[DFT-LDA] SnMn4Se8 in R-3m, AFM stacking of FM (10-10) layers: electronic DOS in a window of about ±0.4 eV centered on the Fermi energy = 0.557 states/eV per atom, near-EF spin polarization = 4.60 %, largest local magnetic moment (spin contribution) = 3.547 μ_B
[hybrid DFT (HSE06)] PbMoO4 in I41/a, at 16 GPa: a-axis lattice constant = 5.253 Å, length of lattice vector c = 11.21 Å, mass per unit volume = 7.881 g/cm³, average nearest-neighbor distance = 1.873 Å, average of the 8 shortest interatomic distances from the Pb site = 2.477 Å; vs experimental value: PbMoO4 (tetragonal 4/m, I41/a) at ambient pressure: density 6.95 g/cm³ (single crystal); PbMoO4 (wulfenite, I41/a) at ambient pressure: a = 5.435, c = 12.11 Å
[DFT-LDA] Mn5Tl2Al in I4/mmm (remark: not the ground state): electronic DOS in a window of about ±0.2 eV centered on the Fermi energy = 0.975 states/eV per atom, near-EF spin polarization = 4.10 %, largest local magnetic moment (spin contribution) = 2.200 μ_B
[DFT (r2SCAN)] ordered Ag4Al1.5Ga1.5 in Pm, Pm ordering, 58% unlike pairs: electronic DOS in a window of about ±0.4 eV centered on the Fermi energy = 0.273 states/eV per atom, energy relative to the Pm ordering with 67% unlike pairs = 0.303 meV/atom
[hybrid DFT (HSE06)] In2CdCu2Se5 in Cm: electron band mass = 0.08 m₀
[SevenNet-0+D3(BJ) (machine-learned potential)] ordered Na0.25Li0.75O in P-1, P-1 ordering, 56% unlike pairs: Debye temperature from elastic constants = 479.7 K
[r2SCAN+rVV10] Ta2PbBaSe6 in P4/mmm: V/N = 25.8 Å³/atom
[mBEEF] Co3PtN in P-4m2 (remark: not the ground state; doubtful: it includes the strain energy of another functional's geometry): E_f = 0.06 eV per atom
[r2SCAN+rVV10] MnP-type MoAs, +0.75% axial strain in the [010] direction: V/N = 16.2 Å³/atom
[DFT (r2SCAN)] Cu5Ni2Ru in C2/m: near-EF spin polarization = -27.66 %, largest local magnetic moment (spin contribution) = 1.528 μ_B
[DFT (PBEsol)] Sc4IrCu3 in I4/mmm, I4/mmm order with 42% unlike pairs: V/N = 16.4 Å³/atom
[r2SCAN+D3(BJ)] S2As2O9 in P21/c, at 0.5 GPa (remark: without LO-TO splitting): top zone-centre optical mode = 1311 cm⁻¹